Computed values

compound  space group  case  functional  remark  result
Ni2Si  Pnma, #62  off-center H_Ni, Ni 4c site with nearest-neighbor Si at 2.32 Å  r2SCAN + defect scattering theory  not checked against measurements  residual resistivity in the dilute limit (averaged over directions) 11.5 μΩ cm per at.%; residual resistivity in the dilute limit (along a) 10.4 μΩ cm per at.%; residual resistivity in the dilute limit (along b) 11.0 μΩ cm per at.%; residual resistivity in the dilute limit (along c) 12.9 μΩ cm per at.%
AlN  P6_3mc, #186  growth-type intrinsic stacking fault (I1) on (0001), in-plane biaxial strain of −2% (negative = compressive), periodic array with 48 Å spacing  r2SCAN meta-GGA  not checked against measurements  calculated band gap without the fault 5.276 eV
first transition state in the aqueous cleavage of the Si-O bond of Si(OH)2-O in the ring Si(OH)2O(Si(OH)2O)3 (a cluster model of SiO2) by HF with H3O⁺  -  3 further explicit waters, etchant at 1 mol/L, its parts already together, associative path; at this point: Si-F forms and H transfer  ωB97M-V/SMD//B3LYP-D4  -  Si-O Wiberg bond order (bond to the leaving group) 0.69; intrinsic atomic orbital charge on the central Si 1.93 e; intrinsic atomic orbital charge on the leaving O -1.01 e; Si-F Wiberg bond order (forming bond) 0.23
Pca2_1 ZrO2 (111) slab in vacuum (3 cation layers)  -  c-axis polarization, 1×2 surface periodicity, positive face gaining and negative face losing 1 O²⁻ per 92 Å²  r2SCAN+rVV10  not checked against measurements; the k-mesh can miss a band edge  ionisation energy (polarization's positive face) 6.95 eV; ionisation energy (polarization's negative face) 6.83 eV; electron affinity (polarization's positive face) 2.83 eV; electron affinity (polarization's negative face) 2.71 eV; calculated band gap (counting any surface states) 4.1 eV
aqueous-phase breaking of the Si-Cl bond of SiH3-Cl by the F⁻ ion  -  3 added explicit waters, c(etchant) = 1 mol/L, along the associative path  r2SCAN-D4/SMD//B3LYP-D4  this method missed its lab check; rough, as its top isn't a saddle  Gibbs energy barrier at 25 °C (largest rise from the reactants or any minimum reached first) 28.7 kJ/mol; log10 of the Eyring rate per bond in s⁻¹ (25 °C, 1 mol/L of etchant) 7.8
gas-phase reaction HCl + SiF(OSiH3)3 → HF + SiCl(OSiH3)3  -  second reactant: a molecular model of a fluoride; surface modeled: silica  r2SCAN-D4//ωB97X-D3(BJ)  not checked against measurements  activation enthalpy at 298 K (from separated reactants, singlet path) 148.8 kJ/mol
(110)-oriented silicon in which every top surface atom carries one H atom  -  etch step (*Si)(*SiH)2Si(OH) + HF(g) → (*Si)(*SiH)SiF(OH) + *SiH2 (HF breaking the Si-Si chain bond), periodic slab with a lateral area of 1.25 nm²  RPBE//r2SCAN+rVV10  not checked against measurements  adsorption energy before reaction (negative if bound) -0.22 eV; reaction energy (from the separated reactants to the product) 0.40 eV
gas-phase dissociative ionization e⁻ + GaCl(OMe) → Ga(OMe) + Cl⁺ + 2 e⁻  -  -  PBE0-D3(BJ)//ωB97X-D3(BJ)  not checked against measurements  thermochemical threshold energy at 0 K 15.19 eV